{"compound": "AsSbSe2Te", "system": "two-dimensional crystal", "method": "PW91", "remark": "doubtful", "electron affinity (EA) [eV]": 4.71}
{"compound": "zinc silicon nitride", "space_group": "No. 166", "system": "-3% biaxial strain in the (0001) plane, other dimensions held", "method": "rSCAN", "calculated lowest direct bandgap [eV]": 3.725}
{"compound": "8H-ZnS", "space_group": "P63mc", "system": "-0.75% uniaxial strain along [0001]", "method": "Stillinger-Weber (force field)", "E_strain [meV atom⁻¹]": 0.208, "uniaxial stress (+ tensile, − compressive) [GPa]": -0.526}
{"compound": "WTaC2", "space_group": "No. 123", "system": "-1.2% biaxial strain in the (001) plane", "method": "SevenNet-l3i5 (machine-learned potential)", "E_strain [meV atom⁻¹]": 6.405, "mean in-plane stress σ∥ (positive = tensile) [GPa]": -8.150}
{"compound": "Zn2MgSe3", "space_group": "No. 156", "method": "DFT (LDA)", "formation energy from the elements [eV/atom]": -0.84}
{"compound": "CoAl5", "space_group": "R-3c", "method": "DFT-PBEsol", "bulk modulus [GPa]": 112}
{"compound": "tellurium-I", "system": "+0.5% biaxial strain in the (10-10) plane", "expt.": "unstrained Te (hexagonal (trigonal symmetry), P3121): a = 4.45, c = 5.91 Å; unstrained Te (hexagonal-rhombohedral, P3121): density 6.24 g/cm³ (293 K)", "method": "PBE+D3(BJ)", "c-axis length [Å]": 6.005, "density [g/cm³]": 6.587, "mean nearest-neighbour distance [Å]": 2.917, "minimum first-shell coordination distance d_min of Te [Å]": 2.917, "distance from Te to its farthest first-shell neighbor [Å]": 2.919, "εzz (z normal to the (10-10) plane) [%]": -0.587}
{"compound": "YV4Ag3O12", "space_group": "C2/m", "method": "PBE+U", "a-axis lattice constant [Å]": 10.68, "cell length b [Å]": 7.749, "c-axis length [Å]": 7.504, "lattice angle β of the conventional cell [deg]": 134.5}
{"compound": "ScTi3O4", "space_group": "Cmmm", "method": "MACE-MPA-0 (machine-learned potential)", "formation energy from the elements [eV/atom]": -2.63}
{"compound": "HgCd5S6", "space_group": "No. 156", "method": "DFT-r2SCAN", "V/N [A^3/atom]": 25.6}
{"compound": "rock-salt germanium carbide", "space_group": "No. 225", "method": "DFT-PBEsol", "elastic stiffness constant C44 [GPa]": 136.4, "Hill-averaged Poisson ratio": 0.236, "longitudinal wave speed cL in a polycrystal [km s⁻¹]": 7.114, "isotropic aggregate VS [km s⁻¹]": 4.181, "θD from the mean sound velocity [K]": 634.8}
{"compound": "ordered Ti0.5Hf0.5O2", "space_group": "No. 65", "system": "-1.6% biaxial strain in the (001) plane", "method": "DFT (LDA)", "calculated lowest direct bandgap [eV]": 2.291}